DFT results

- tetragonal W3Si4 (I4/mmm, no. 139): PET-OMAD-S (machine-learned potential) ΔEf -0.37 eV atom⁻¹
- hexagonal MoRuSi (P-6m2, no. 187): r2SCAN+rVV10 ΔEf -0.34 eV atom⁻¹
- orthorhombic molybdenum tetraboride (MoB4) (Immm, no. 71): DFT (r2SCAN) ΔEf -0.17 eV atom⁻¹
- trigonal NaLiVF6 (P312, no. 149): DFT (PBEsol) ΔEf -2.88 eV atom⁻¹